OFR2 gives a neutral F interstitial in YScGa2N4 (P2/m) (32-atom cell, from the pure elements) (remark: doubtful: it includes the strain energy of another functional's geometry) a defect formation energy of -0.49 eV. HSE predicts that a (10-10) slab of PdNi<sub>5</sub> (P-62m) (thickness t = 7.5 Å) has a net magnetic moment μ of 0.73 μB per atom.